## Tm6Cu16Al7 in Fm-3m
DFT (r2SCAN) results
colour CIELAB (L*): 81
colour CIELAB (a*): 3
colour CIELAB (b*): 6
colour CIELAB (C*): 7

## CoRh₂Ir in I4̄m2
DFT (r2SCAN) results
colour CIELAB (L*): 90
colour CIELAB (a*): -1
colour CIELAB (b*): 1
colour CIELAB (C*): 2

## Y2Rh3PtGe4 in P-4m2
DFT (r2SCAN) results
colour CIELAB (L*): 75
colour CIELAB (a*): 6
colour CIELAB (b*): 7
colour CIELAB (C*): 9

## SrMg₂Cu₂ in I4/mmm
DFT (r2SCAN) results
colour CIELAB (L*): 91
colour CIELAB (a*): -3
colour CIELAB (b*): 13
colour CIELAB (C*): 13

## Y₆BiAs₃Se₂ in C2/m
r2SCAN+rVV10 results
colour CIELAB (L*): 60
colour CIELAB (a*): 0.00
colour CIELAB (b*): -7
colour CIELAB (C*): 7

## Ni6AsP in Amm2
DFT (r2SCAN) results
colour CIELAB (L*): 76
colour CIELAB (a*): 1
colour CIELAB (b*): 4
colour CIELAB (C*): 5

## Ru5Pt in Amm2
DFT (r2SCAN) results
colour CIELAB (L*): 87
colour CIELAB (a*): 0.00
colour CIELAB (b*): -1
colour CIELAB (C*): 1

## EuRuRhGe₂ in I4̄m2
DFT (r2SCAN) results
colour CIELAB (L*): 74
colour CIELAB (a*): 0.00
colour CIELAB (b*): 3
colour CIELAB (C*): 3

## ZrNiPtZn in I4̄m2
DFT (r2SCAN) results
colour CIELAB (L*): 78
colour CIELAB (a*): 2
colour CIELAB (b*): 1
colour CIELAB (C*): 3

## LaCu₂GeP in P4/nmm
DFT (r2SCAN) results
colour CIELAB (L*): 75
colour CIELAB (a*): -3
colour CIELAB (b*): -2
colour CIELAB (C*): 3

## RuPtCuSi in F4̄3m
DFT (r2SCAN) results
colour CIELAB (L*): 75
colour CIELAB (a*): 6
colour CIELAB (b*): -1
colour CIELAB (C*): 6

## Ti₃Ni₄Ga in P4/mmm
DFT (r2SCAN) results
colour CIELAB (L*): 74
colour CIELAB (a*): -2
colour CIELAB (b*): -4
colour CIELAB (C*): 4